Computed values

We ran ωB97M-V without VV10//ωB97X-D3(BJ) on gaseous AlH(NEtMe) (name: (ethylmethylamido)hydridoaluminium) (remark: not checked against measurements) and found that its mean static electronic polarizability is 12.9 Å³. We ran ωB97X-D3(BJ) on the gas-phase protolysis Pt(acac)2 + HCOOH → Pt(HCOO)(acac) + Hacac (Hacac: acetylacetone (enol), acac: acetylacetonate) and found that its Pt-O distance (new bond in the first product) is 2.07 Å, its Pt-O Mayer bond order (new bond in the first product) is 1.05, its Hirshfeld charge on the Pt in the first product is 0.36 e, its H-O distance (new bond in the second product) is 1.01 Å and its H-O Mayer bond order (new bond in the second product) is 0.86. When the third transition state in the aqueous cleavage of the B-O bond of B(OH)2-OB(OH)2 (a cluster model of B2O3) by acid hydrolysis with H3O⁺ (3 further explicit waters, etchant at 1 mol/L, associative path; at this point: B-O breaks and H transfer) is calculated with ωB97M-V/SMD//B3LYP-D4, the B-O Wiberg bond order (bond to the leaving group) is 0.30, the intrinsic atomic orbital charge on the central B is 0.95 e and the intrinsic atomic orbital charge on the leaving O is -0.66 e. When BCl* + * → B* + Cl* on Ru(0001), with * a surface site is calculated with optB88-vdW//rev-vdW-DF2 (remark: the same calculation in rev-vdW-DF2 missed its lab check), the activation barrier from the adsorbed reactant is 0.67 eV. When C_i in cubic CdS (F-43m) is calculated with DFT-r2SCAN (remark: the spin is unsure; a lower state may be missing), the local moment on the C atom (charge 0, in its PAW sphere) is 0.62 μB. We ran rev-vdW-DF2 on the step in which adsorbed CH3C and adsorbed O react to give adsorbed CH2C and adsorbed OH on Mo(111) (remark: not checked against measurements) and found that its reaction energy (each species adsorbed separately) is 0.33 eV. When Cr_Ge in zinc-blende GeSi is calculated with DFT-HSE06 (remark: less sure for a partly filled d or f shell; this method missed its lab check), the transition level above valence band (0/-1) is 0.65 eV and the transition level below conduction band (0/-1) is 0.44 eV. When aqueous-phase scission of the silicon–germanium bond in Si(GeH3)3-GeH3 (a molecular model for SiGe) by the OH⁻ ion (3 further explicit waters, etchant at 1 mol/L, associative path) is calculated with LC-ωPBE-D3(BJ)/SMD//B3LYP-D4 (remark: this method missed its lab check), the Gibbs energy of the reactant complex relative to the separated reactants (25 °C) is 29.6 kJ/mol, the Gibbs energy of the first transition state relative to the separated reactants (Si-O forms, 25 °C) is 65.9 kJ/mol, the Gibbs energy of the first intermediate relative to the separated reactants (adduct, 25 °C) is 53.2 kJ/mol, the Gibbs energy of the second intermediate relative to the separated reactants (with the bond broken and a new group on the center, 25 °C) is 55.0 kJ/mol, the Gibbs energy of the third transition state relative to the separated reactants (H transfer, 25 °C) is 57.8 kJ/mol and the Gibbs energy of the product complex relative to the separated reactants (25 °C) is -35.5 kJ/mol. We ran r2SCAN+rVV10//rev-vdW-DF2 on CH3N(CH3)CH2C(CH3)O/θ-CuAl2(001) (Al-terminated) (remark: the same calculation in rev-vdW-DF2 missed its lab check) and found that its adsorption energy (negative if bound) is -3.22 eV and its formation energy (against CH4(g), H2O(g), NH3(g) and H2(g)) is 2.89 eV. We ran r2SCAN on HSE06 geometries on N_O in alpha-quartz GeO2 (charge 0, spin 1/2, about C1 symmetry, nucleus: O with 2 Ge at 1.74 Å, 2.96 Å from the atom with the most spin) (remark: in a test radical the isotropic part was over 25% off the all-electron value) and found that its isotropic ¹⁷O hyperfine coupling a is -4.62 MHz and its axial ¹⁷O hyperfine coupling b (A∥ = a + 2b) is -1.56 MHz. When the gas-phase dissociative electron attachment e⁻ + Si2H6 → Si2H5⁻ + H is calculated with PBE0-D3(BJ)//ωB97X-D3(BJ) (remark: not checked against measurements), the thermochemical threshold energy at 0 K is 1.84 eV. We ran DFT-PBEsol on anatase TiO2 with 2 Bi for Ti and 1 O vacancy in 12 formula units (lowest arrangement found, stress-free, space group P1, the ideal anatase cell's axes a ≤ b, single domain at 0 K and fixed strain) (remark: the same calculation in r2SCAN+rVV10 missed its lab check; the anatase cell is partly reconstructed) and found that its lowest principal static permittivity is 21.8, its middle principal static permittivity is 29.5 and its highest principal static permittivity is 33.5. We ran HSE06 on r2SCAN geometries on a Zn atom (bonded to 5 O at 1.90 to 2.18 Å) in a-InGaZnO4 (defect-free, quenched sample 2) (remark: such values missed their lab check; a learned potential made the glass) and found that its quadrupole coupling C_Q of ⁶⁷Zn is -18.6 MHz. When the reaction O-H* + SiH4 → O-SiH3* + H2 on methylated amorphous SiO2 (a model of SiOCH), with 2.8 Si-CH3 and 1.4 OH per nm² (1.45 nm² cell) is calculated with HSE06-D3(BJ)//r2SCAN+rVV10 (remark: not checked against measurements; one patch of a glass that a learned potential made; the slab may have a lower form), the reaction energy (from the separated reactants to the adsorbed products) is -1.00 eV, the reaction energy (from the separated reactants to the separated products) is -0.94 eV and the desorption energy of the gaseous product is 0.06 eV. When Ru_Ba in tetragonal BaO3Ti (with the pure elements as reservoirs) is calculated with DFT-HSE06 (remark: the perfect host is probably unstable at 0 K; a hybrid suits this metal reservoir poorly; not checked against measurements), the formation energy with Fermi level in mid gap is 6.38 eV, the most stable charge with Fermi level in mid gap is 2 e, the formation energy with Fermi level at valence band top (charge +5) is -0.08 eV, the formation energy with Fermi level at valence band top (charge +4) is 0.54 eV, the formation energy with Fermi level at valence band top (charge +2) is 3.02 eV and the formation energy with Fermi level at valence band top (charge +1) is 4.91 eV. We ran DFT-r2SCAN on Al–Ge co-doped polar o-phase ZrO2 (Pca2_1) with Al on 12.5% and Ge on 6.25% of cation sites, compensated by vacancies on 3.12% of O sites (stress-free, one quasi-random Zr26Al4Ge2O62 cell) (remark: not checked against measurements; the polar phase is strongly distorted) and found that its lattice constant a is 5.306 Å, its lattice constant b is 5.022 Å and its lattice constant c is 5.067 Å. We ran r2SCAN on r2SCAN+rVV10 geometries on the reaction Si-O + H2O → Si-OH + H-O of one molecule with one Si-O bond in organosilica glass (SiCOH) with Si:CH3 = 3:2 (model composition Si27C18O45H54) (at one 1.63 Å bond picked as typical, with the attacked Si bonded to 3 O and 1 C, and the leaving O to 2 Si at an angle of 145° to the bond) (remark: not checked against measurements; the glass is a bond-switching model) and found that its energy of the molecule beside the bond before it reacts (relative to the free gas and the empty glass) is -0.31 eV. We ran r2SCAN on r2SCAN+rVV10 geometries on an F atom (in F5W; bonded to W, and to Zn of the surface) of the adsorbed product of the step O-H* + WF6 → O-WF5* + HF on hydroxylated wurtzite ZnO(0001), with 5.6 bridging OH per nm² (coverage 0.92 per nm²) (remark: the slab has an unscreened polarization field; the product may have lower forms) and found that its Bader charge of F (ground state) is -0.73 e, its Bader charge of F (with the core hole, counting its charge) is -0.03 e and its adsorbate's gain of Bader electrons with the core hole (which overstates the charge transfer) is 0.20. We ran r2SCAN+rVV10 on (Al_Hf, V_O) defect pair at the 180° domain wall parallel to (010) in the polar orthorhombic Pca2₁ phase of HfO2 (with the tetragonal pattern reversed and the polar layers in register, which is locally Pbca, charge +1, defect at (0, 0, 0) and (0.25, -0.25, -0.25) of the non-polar parent's cell, 3-fold O site, one defect per 53 Å² of wall) and found that its shortest bond of Al (at its best place at the wall) is 1.83 Å, its Bader charge of Al (at its best place at the wall) is 2.59 e, its shortest bond of Al (in its preferred domain) is 1.83 Å and its Bader charge of Al (in its preferred domain) is 2.59 e. When adsorbed WO2Cl2 on hydroxylated alpha-Al2O3(0001), 15.3 bridging OH/nm² (coverage 0.73 per nm², intact) is calculated with r2SCAN+rVV10 (remark: a bond of the surface opens), the deformation energy of the surface is 1.14 eV, the deformation energy of the adsorbate is 1.29 eV, the interaction energy of the deformed adsorbate and surface is -3.65 eV, the nonlocal dispersion term of the adsorption energy is -0.39 eV, the zero-point energy change on adsorption is 0.03 eV and the highest harmonic wavenumber of the adsorbate is 992 cm-1. We ran r2SCAN+rVV10 on C adsorbed on a freestanding phosphorene monolayer (remark: the same atoms are lower as another defect; such values missed their lab check) and found that its transition level above valence band (+1/0) is -0.27 eV, its transition level below conduction band (+1/0) is 1.31 eV, its transition level relative to the vacuum level (+1/0) is -5.47 eV, its transition level above valence band (0/-1) is 0.80 eV, its transition level below conduction band (0/-1) is 0.23 eV and its transition level relative to the vacuum level (0/-1) is -4.40 eV. When a Mo atom (bonded to 6 C) of intact adsorbed Mo(CO)6 on pristine (-111) facet of m-HfO2 (coverage 0.76 per nm²) is calculated with r2SCAN on r2SCAN+rVV10 geometries, the Bader charge of Mo (ground state) is 1.42 e, the Bader charge of Mo (with the core hole, counting its charge) is 1.11 e and the adsorbate's gain of Bader electrons with the core hole (which overstates the charge transfer) is 0.16. We ran r2SCAN-D4//ωB97X-D3(BJ) on gaseous OsI (name: osmium monoiodide) (remark: not checked against measurements; includes a large, rough spin-orbit shift; an electronic state is unsure) and found that its adiabatic ionization energy is 8.19 eV and its adiabatic electron affinity is 1.89 eV. We ran DFT-r2SCAN on an O atom (bonded to 1 In and 3 Zn; 3.25 Å from the defect) at an O vacancy holding two H (charge 0; as two H on metals; the missing O was bonded to 2 In and 1 Ga; nearest metals Ga at 1.8 Å, In at 2.1 Å, Zn at 3.0 Å, In at 3.2 Å and Zn at 3.4 Å) in a-InGaZnO (In:Ga:Zn = 5:1:6) (remark: such values missed their lab check; a learned potential made the glass; includes a lasting rearrangement of the glass) and found that its quadrupole coupling C_Q of ¹⁷O is 3.54 MHz and its field-gradient asymmetry η is 0.55.